Task: estimate the SevenNet-l3i5 (machine-learned potential) result for InGaN2 (space group Cm) (-1.5% uniaxial strain along [010], other dimensions held).
Answer: energy relative to the unstrained cell 2.327 meV/atom and uniaxial stress, positive in tension -3.632 GPa

Task: estimate the DFT-PBE result for cubic perovskite BaZrO3 (-0.5% uniaxial strain along [111]).
Answer: energy relative to the unstrained cell 0.295 meV/atom and uniaxial stress, positive in tension -1.081 GPa

Q: What does PET-OMAD-S (machine-learned potential) give for trigonal VSiC2 (space group P3m1) (+1.6% biaxial strain in the (0001) plane)?
A: The energy relative to the unstrained cell is 6.902 meV/atom and the mean in-plane stress, positive in tension is 6.264 GPa.

Q: What does PET-OMat-S (machine-learned potential) give for Cs2AgSbBr6 double perovskite (space group Fm-3m) (-2% biaxial strain in the (001) plane)?
A: The energy relative to the unstrained cell is 3.028 meV/atom and the mean in-plane stress, positive in tension is -0.732 GPa.

Task: estimate the MEAM (force field) result for face-centered cubic Pt (+0.8% biaxial strain in the (001) plane).
Answer: energy relative to the unstrained cell 1.441 meV/atom and mean in-plane stress, positive in tension 1.877 GPa

Q: What does PET-MAD-S 1.6 (machine-learned potential) give for Pb4C3Ge (space group Amm2) (-2% biaxial strain in the (010) plane)?
A: The energy relative to the unstrained cell is 6.825 meV/atom and the mean in-plane stress, positive in tension is -2.543 GPa.

Q: What does PET-MAD-S 1.6+D3(BJ) (machine-learned potential) give for trigonal SnSiC2 (space group P3m1) (-3% uniaxial strain along [0001])?
A: The energy relative to the unstrained cell is 15.47 meV/atom and the uniaxial stress, positive in tension is -12.74 GPa.

Task: estimate the SevenNet-l3i5+D3(BJ) (machine-learned potential) result for In6WO12 (space group R-3) (-1% uniaxial strain along [1-100]).
Answer: energy relative to the unstrained cell 0.546 meV/atom and uniaxial stress, positive in tension -1.370 GPa

Q: What does DFT-PBE give for rhombohedral ScAlO3 (space group R32) (+1.5% biaxial strain in the (10-10) plane)?
A: The energy relative to the unstrained cell is 4.783 meV/atom and the mean in-plane stress, positive in tension is 5.096 GPa.

Task: estimate the GFN1-xTB (tight binding) result for trigonal Ge7Si (space group P3m1) (+3% biaxial strain in the (0001) plane, other dimensions held).
Answer: energy relative to the unstrained cell 20.49 meV/atom and mean in-plane stress, positive in tension 4.163 GPa

Q: What does DFT-PBE give for InGaZnO4 (space group R3m) (-0.8% biaxial strain in the (0001) plane)?
A: The energy relative to the unstrained cell is 1.247 meV/atom and the mean in-plane stress, positive in tension is -2.093 GPa.

Task: estimate the DFT-PBEsol result for a two-dimensional structure of BiSb3Se6 (+2.25% biaxial strain in its plane).
Answer: energy relative to the unstrained cell 7.362 meV/atom and mean in-plane stress, positive in tension 1.792 N/m

Task: estimate the MACE-MPA-0 (machine-learned potential) result for Ca2H3PO6 (space group P-62m) (+2.4% uniaxial strain along [0001]).
Answer: energy relative to the unstrained cell 1.437 meV/atom and uniaxial stress, positive in tension 1.707 GPa

Task: estimate the Stillinger-Weber (force field) result for Cd2HgTe3 (space group P3m1) (+1.5% shear strain between [1-100] and [11-20]).
Answer: energy relative to the unstrained cell 0.454 meV/atom and shear stress 0.288 GPa

Task: estimate the PET-OMAD-S (machine-learned potential) result for rock-salt TiN (space group Fm-3m) (-0.5% uniaxial strain along [110]).
Answer: energy relative to the unstrained cell 0.278 meV/atom and uniaxial stress, positive in tension -1.917 GPa

Task: estimate the DFT-PBEsol result for orthorhombic PbHg2ZnTe4 (space group Pmm2) (-0.5% biaxial strain in the (001) plane).
Answer: energy relative to the unstrained cell 0.173 meV/atom and mean in-plane stress, positive in tension -0.143 GPa

Q: What does MACE-MPA-0 (machine-learned potential) give for spinel CuCrTiS4 (space group Imma) (+0.5% biaxial strain in the (100) plane)?
A: The energy relative to the unstrained cell is 0.457 meV/atom and the mean in-plane stress, positive in tension is 0.823 GPa.

Task: estimate the EAM (force field) result for hexagonal NiFe (space group P-6m2) (-1.6% uniaxial strain along [1-100]).
Answer: energy relative to the unstrained cell 0.867 meV/atom and uniaxial stress, positive in tension -1.517 GPa

Q: What does MACE-MPA-0 (machine-learned potential) give for orthorhombic BaSi6N8 (space group Imm2) (+3.6% shear strain between [001] and [010])?
A: The energy relative to the unstrained cell is 3.672 meV/atom and the shear stress is 2.659 GPa.

Q: What does SevenNet-l3i5 (machine-learned potential) give for rhombohedral ZnSnO3 (space group R32) (-1.2% biaxial strain in the (0001) plane)?
A: The energy relative to the unstrained cell is 3.124 meV/atom and the mean in-plane stress, positive in tension is -3.600 GPa.

Q: What does DFT-PBEsol give for orthorhombic HfGe3O8 (space group Cmmm) (-1.2% biaxial strain in the (001) plane)?
A: The energy relative to the unstrained cell is 3.714 meV/atom and the mean in-plane stress, positive in tension is -4.582 GPa.

Q: What does MACE-MPA-0+D3(BJ) (machine-learned potential) give for InAlPSb (space group R3m) (+2% uniaxial strain along [11-20], other dimensions held)?
A: The energy relative to the unstrained cell is 3.513 meV/atom and the uniaxial stress, positive in tension is 2.043 GPa.

Task: estimate the rSCAN result for hexagonal AlB2 (space group P6/mmm) (+2.25% biaxial strain in the (10-10) plane, other dimensions held).
Answer: energy relative to the unstrained cell 12.29 meV/atom and mean in-plane stress, positive in tension 10.01 GPa

Task: estimate the PET-OMAD-S+D3(BJ) (machine-learned potential) result for monoclinic ZrPtS4 (space group P2/m) (+1.5% biaxial strain in the (100) plane, other dimensions held).
Answer: energy relative to the unstrained cell 4.323 meV/atom and mean in-plane stress, positive in tension 2.373 GPa

Q: What does PET-OMat-S (machine-learned potential) give for orthorhombic Ru7Ni3 (space group Amm2) (+1.6% biaxial strain in the (100) plane)?
A: The energy relative to the unstrained cell is 10.23 meV/atom and the mean in-plane stress, positive in tension is 7.577 GPa.

Task: estimate the MACE-MPA-0 (machine-learned potential) result for t-ZrO2 (-2.4% uniaxial strain along [001]).
Answer: energy relative to the unstrained cell 6.061 meV/atom and uniaxial stress, positive in tension -7.148 GPa

Q: What does DFT (LDA) give for rhombohedral MgScGaO4 (space group R3m) (+4.5% uniaxial strain along [0001])?
A: The energy relative to the unstrained cell is 12.68 meV/atom and the uniaxial stress, positive in tension is 8.451 GPa.

Q: What does PET-OMat-S (machine-learned potential) give for a two-dimensional structure of WMo3SeTe7 (+0.5% biaxial strain in its plane)?
A: The energy relative to the unstrained cell is 0.484 meV/atom and the mean in-plane stress, positive in tension is 0.820 N/m.

Q: What does CHGNet 0.3.0+D3(BJ) (machine-learned potential) give for monoclinic Nb2AsP (space group Pc) (+1% uniaxial strain along [010])?
A: The energy relative to the unstrained cell is 0.735 meV/atom and the uniaxial stress, positive in tension is 1.490 GPa.

Q: What does DFT-r2SCAN give for tetragonal Ba2PbSnO6 (space group P4/mmm) (-1% uniaxial strain along [110])?
A: The energy relative to the unstrained cell is 1.211 meV/atom and the uniaxial stress, positive in tension is -2.357 GPa.

Q: What does MACE-MPA-0 (machine-learned potential) give for MgSc2V2Cd (space group Cmmm) (+0.8% biaxial strain in the (001) plane)?
A: The energy relative to the unstrained cell is 0.627 meV/atom and the mean in-plane stress, positive in tension is 0.630 GPa.

Q: What does DFT-r2SCAN give for monoclinic WMoO6 (space group P21) (+2.25% uniaxial strain along [100], other dimensions held)?
A: The energy relative to the unstrained cell is 2.221 meV/atom and the uniaxial stress, positive in tension is 2.571 GPa.